crystal & case & theory & remark & result \\
\hline
gas-phase reaction B(NMe2)2(OH) → B(NMe2)(OH) + NMe2 & - & PBE0-D3(BJ) & not checked against measurements & bond dissociation enthalpy, ΔH_298 437.6 kJ/mol; entropy change of the reaction at 298 K and 1 bar 195 J/(mol K) \\
wet-etch step in which aqueous OH⁻ breaks the Ge-O bond of the GeO2 cluster model Ge(OH)3-OGe(OH)3 & extra explicit waters: 3, etchant: 1 M, mechanism: associative & ωB97M-V/SMD//B3LYP-D4 & this method missed its lab check & gas-phase electronic energy term in the Gibbs free energy barrier ΔG‡ at 25 °C 25.7 kJ/mol; continuum solvation component of the Gibbs free energy barrier at 25 °C 2.8 kJ/mol; zero-point correction to the Gibbs free energy barrier at 25 °C 3.5 kJ/mol; ΔH_therm contribution to ΔG‡(25 °C) -4.7 kJ/mol; activation entropy term −TΔS‡ at 25 °C 12.0 kJ/mol \\
monoclinic (P21/c) ZrO2 with Gd on 12.5% of the cation sites, Ce on 6.25% of the cation sites and compensating vacancies on 3.12% of the O sites & stress-free, one quasi-random Zr26Gd4Ce2O62 cell & HSE06 hybrid DFT & not checked against measurements & shortest lattice parameter of the pseudocubic cell 5.231 Å; length of the middle pseudocubic axis 5.234 Å; largest of the three pseudocubic cell lengths 5.398 Å \\
the reaction CH2CH* + O* → CH2C* + OH* on Ir(211) & - & harmonic transition-state theory on r²SCAN+rVV10//rev-vdW-DF2 & the same calculation in rev-vdW-DF2 missed its lab check on barriers & common logarithm of the rate constant of the forward reaction in s⁻¹ per site, at 200 °C and unit coverages -4.4; common logarithm of the rate constant of the forward reaction in s⁻¹ per site, at 300 °C and unit coverages -1.4; common logarithm of the rate constant of the forward reaction in s⁻¹ per site, at 400 °C and unit coverages 0.7; log10 of the reverse reaction rate per site in s⁻¹ at unit coverages and 300 °C -0.9 \\
wurtzite-structure GaN with 4.17% of its cation sites occupied by B & (0001) film, in-plane biaxial strain 0%, a single quasi-random Ga46B2N48 configuration & r²SCAN+rVV10 & - & mean basal-plane Born effective charge of Ga (⊥ c) 2.63 e; mean Born dynamical charge of Ga along [0001] or [001] (c axis) 2.76 e; mean basal-plane Born effective charge of B (⊥ c) 2.40 e; mean Born dynamical charge of B along [0001] or [001] (c axis) 2.41 e; mean basal-plane Born effective charge of N (⊥ c) -2.62 e; mean Born dynamical charge of N along [0001] or [001] (c axis) -2.75 e \\
amorphous In-Ga-Zn oxide (In:Ga:Zn = 1:3:2) & In atom (bonded to 6 O; 3.47 Å from the defect) at an O vacancy holding one H (charge +1; as H on metal; the missing O was bonded to 2 Ga and 1 Zn; nearest metals Ga at 1.7 Å, Zn at 1.9 Å, Ga at 2.1 Å, Ga at 2.9 Å and In at 3.5 Å) & r2SCAN meta-GGA & not checked against measurements; a learned potential made the glass; without the cell's charged background, about 0.2 eV higher per unit of positive charge; with the core hole its sign may differ & In 1s binding energy shift in the initial-state approximation, relative to the In mean in the pristine film -0.78 eV; In 1s BE shift (initial state only, same atom, defective minus pristine) -0.18 eV \\
Ru(PhEt)(chd) adsorbed on Ru(0001) precovered with 7.5 NH per nm² & 1.59 nm² cell, PhEt: ethylbenzene, chd: 1,3-cyclohexadiene & rev-vdW-DF2 & - & adsorbate net charge from Bader charge analysis -0.05 e; adsorption-induced work function change 0.00 eV; highest harmonic wavenumber of the adsorbate 3093 cm-1 \\
Si(100)-(2×1):F with one F per dimer Si atom & one impact of a neutral 25 eV Ar atom, incident along the normal, aimed at a point 0.1 Å from the highest atom, which is F, on a line that passes 0.11 Å from F 1.5 Å above the top and 0.60 Å from Si at the top, slab at 0 K, depths below the host's highest atom, negative above it & r²SCAN molecular dynamics & one trajectory, not a mean & projectile dNN (t = 1.2 fs) 3.22 Å; projectile dNN (t = 7.1 fs) 2.57 Å; projectile dNN (t = 13.1 fs) 1.94 Å; projectile dNN (t = 19.9 fs) 1.52 Å; projectile dNN (t = 21.6 fs) 1.52 Å; projectile dNN (t = 47 fs) 3.40 Å \\
N2H4 on Cp-precovered Mo(110) (1.7 Cp/nm²) & slab area 1.75 × 10⁻¹⁴ cm² per cell & r²SCAN+rVV10//rev-vdW-DF2 & the same calculation in rev-vdW-DF2 missed its lab check on clean surfaces; the clean surface's cell may differ in width & coverage-induced change in adsorption energy from the clean surface (positive if weaker) 0.34 eV \\
hydroxylated (-111) surface of monoclinic ZrO2, with 4.5 bridging OH groups per nm² & inhibitor layer of pyridine (bound by pyridine → pyridine*), 1.33 nm² of surface per supercell & r²SCAN+rVV10 & this method missed its lab check on layers' densities and losses; this layer may not form & ΔE_rxn per added molecule, 0 → 0.8 nm⁻² -1.19 eV; ΔE_rxn per added molecule, 0.8 → 1.5 nm⁻² -1.25 eV; ΔE_rxn per added molecule, 1.5 → 2.3 nm⁻² -1.22 eV; ΔE_rxn per added molecule, 2.3 → 3 nm⁻² -1.21 eV; ΔE_rxn per added molecule, 3 → 3.8 nm⁻² -1.08 eV; ΔE_rxn per added molecule, 3.8 → 4.5 nm⁻² -0.65 eV \\
reaction Rh(acac)3* → Rh(CH3C(O)CC(CH3)O)(acac)2* + H* on Al/Rh-terminated RhAl(110) & acac: acetylacetonate & optB88-vdW//rev-vdW-DF2 & this method puts whole depositions too far uphill; the surface itself rearranges; close to its periodic image, so may depend on the cell's size & ΔrE for separately adsorbed species -2.45 eV \\
reaction SiH2Cl2* → SiH2Cl* + Cl* on Ni/Si-terminated NiSi(111) precovered with 1.9 acac per nm² & 1.54 nm² cell, acac: acetylacetonate & harmonic transition-state theory on r²SCAN+rVV10//rev-vdW-DF2 & the same calculation in rev-vdW-DF2 missed its lab check on clean surfaces' barriers & decadic logarithm of the forward rate coefficient in s⁻¹ at 200 °C 10.8; decadic logarithm of the forward rate coefficient in s⁻¹ at 300 °C 11.0; decadic logarithm of the forward rate coefficient in s⁻¹ at 400 °C 11.2; log10 of the reverse reaction rate per site in s⁻¹ at unit coverages and 300 °C 1.2; log10 of the unblocked reaction probability per gas-surface encounter at 300 °C (no blocking by the layer) -0.3 \\